Simulation summary

When the reaction HfCp(NMe2)3 → Hf(C5H5)(NMe2)2* + NMe2* (HfCp(NMe2)3 = (cyclopentadienyl)tris(dimethylamido)hafnium) at a full inhibitor layer of diethyl sulfide (bound by Et2S → C2H5S* + C2H5*; 2.7 per nm²) on bare W(110) (1.48 nm² cell) is calculated with optB88-vdW//r2SCAN+rVV10 (remark: not checked against measurements; from a constrained structure, not a true saddle; the inhibitors move aside, over an unknown barrier), the transition-state level, with the zero of energy at the separated reactants is 1.93 eV, the activation energy Ea referenced to the adsorbed state is 2.86 eV and the TS energy on the inhibited surface relative to that on the uninhibited surface, each at its best site is 4.16 eV.
When the reaction RuO4 → RuO4(H)* (in which the surface's Si-H bond parts, with what it took from the surface in brackets) on (0001)-oriented β-Si3N4 surface exposing 6.0 Si-H sites/nm² and 6.0 NH sites/nm² (1.50 nm² supercell, gas pressure 10 Pa) is calculated with transition-state theory on r2SCAN+rVV10 (remark: this method missed its lab check on sticking probabilities; an electron probably moves on adsorption; the path was followed in a higher electronic state; with estimated vibrations), the log10 of the net rate per site in s⁻¹ at 150 °C, ignoring competing reactions is 2.0, the log10 of the net rate per site in s⁻¹ at 250 °C, ignoring competing reactions is 1.9, the log10 of the net rate per site in s⁻¹ at 350 °C, ignoring competing reactions is 1.8 and the log10 of the net rate per site in s⁻¹ at 450 °C, ignoring competing reactions is 1.8.
We ran HSE06 on Y2Ni12P7 (space group P-6) (r2SCAN lattice parameters and atomic positions) and found that its ballistic-limit conductance per cross-sectional area, current crossing the (0001) plane is 0.439 ×10¹⁵ S/m², its ballistic-limit conductance per cross-sectional area, current crossing the (10-10) plane is 0.180 ×10¹⁵ S/m², its ballistic-limit conductance per cross-sectional area, current crossing the (11-20) plane is 0.181 ×10¹⁵ S/m² and its ballistic-limit conductance per cross-sectional area, current crossing the (10-11) plane is 0.412 ×10¹⁵ S/m².
We ran r2SCAN ΔSCF on r2SCAN+rVV10 geometries on an N atom (in C6H18N3Zr; bonded to 2 C and Zr, and to Zr of the surface; one of 2 alike) of the adsorbed product of the step O-H* + Zr(NMe2)4 → O-Zr(NMe2)3* + HNMe2 on OH-terminated m-ZrO2(-111) (4.5 bridging OH nm⁻²) (surface coverage 0.75 nm⁻²) (remark: not checked against measurements; the product may have lower forms) and found that its nitrogen 1s binding energy minus that of nitrogen bonded to 2 carbon atoms and one zirconium atom in gaseous Zr(NMe2)4 is -0.24 eV, its initial-state contribution to the N 1s core-level shift relative to N bonded to 2 C and Zr in gas-phase Zr(NMe2)4 is 0.79 eV and its final-state (screening) part of the N 1s shift (relative to N bonded to 2 C and Zr in gaseous Zr(NMe2)4) is -1.03 eV.
When randomly placed W vacancies in W2N (space group I41/amd) (12.0 per 100 lattice sites, or 18% of the W sites) is calculated with PBEsol, the typical dNN(N–N) is 2.79 angstrom, the typical shortest N–W distance for each N atom is 2.04 angstrom and the typical dNN(W–W) is 2.68 angstrom.
We ran RPA+rSE@PBEsol//r2SCAN+rVV10 on AlMe2Cl adsorbed on bare α-Al2O3(0001) (not dissociated, surface concentration 0.73E14 cm-2) (remark: not checked against measurements; counts from the monomer, though the vapour can be largely dimers) and found that its adsorbate binding energy Eb (more negative = stronger binding) is -4.14 eV.
We ran r2SCAN-D4//ωB97X-D3(BJ) on the reaction SiF2ClI(g) + e⁻ → SiFClI⁺(g) + F(g) + 2e⁻ (remark: not checked against measurements) and found that its thermochemical threshold Eth(0 K) is 14.37 eV.
We ran r2SCAN on an O atom (bonded to 2 Ga and 1 Zn; 2.79 Å from the defect) at an O vacancy holding one H (charge +1; as H on metal; the missing O was bonded to 1 Ga and 2 Zn; nearest metals Ga at 1.7 Å, Zn at 1.9 Å, Zn at 2.9 Å, Ga at 3.4 Å and Zn at 3.4 Å) in amorphous In-Ga-Zn oxide (In:Ga:Zn = 1:1:4) (remark: such values missed their lab check; a learned potential made the glass) and found that its NQCC C_Q for ¹⁷O is 4.98 MHz and its quadrupolar asymmetry parameter ηQ is 0.06.